First-principles data

Compound	Case	Functional	Remark	Result
Ir(111)/bcc Ta(110) CSL heterointerface containing Mg	1 solute per 0.77 nm², 6:5 surface unit cell match, twist angle 19.5°, Ta strain 0.8% and -1.3%	r2SCAN	not checked against measurements; an idealized interface, with no sites tried inside the Ta	impurity segregation energy from substitutional solution in bulk iridium, energetically most favourable site (negative if bound) -0.11 eV
InP (indium phosphide)	Pt incorporated on the In sublattice (PtIn), spin magnetic moments of 2 and 3 μB in charge states +1 and 0, respectively	HSE06	the spin is unsure; such values missed their lab check	energy released on relaxing charge state +1 from the equilibrium geometry of charge state 0 to its own 0.13 eV; Huang–Rhys factor for lattice relaxation after the charge-state change 0 → +1, evaluated in charge state +1 8.6; ħω_eff, charge state q = +1, along the +1/0 configuration coordinate 13 meV; energy released on relaxing charge state 0 from the equilibrium geometry of charge state +1 to its own 0.15 eV; Huang–Rhys factor for lattice relaxation after the charge-state change +1 → 0, evaluated in charge state 0 9.4; ħω_eff, charge state q = 0, along the +1/0 configuration coordinate 14 meV
BBr3 + CH3CH2OH → BBr2OCH2CH3 + HBr (gas-phase protonolysis)	-	ωB97M-V//ωB97X-D3(BJ)	-	κ_Eck at 100 °C for the highest-lying TS 1.2; κ_Eck at 200 °C for the highest-lying TS 1.1; κ_Eck at 300 °C for the highest-lying TS 1.1; κ_Eck at 400 °C for the highest-lying TS 1
Re diffusion along the Σ5(310)[001] symmetric tilt GB in bcc Mo	-	RPBE	the same calculation in r2SCAN missed its lab check	energy difference between substitutional Re and the most stable state of Re there 0.00 eV; relative energy of the Re interstitial or interstitialcy, referenced to the most stable Re state there 1.80 eV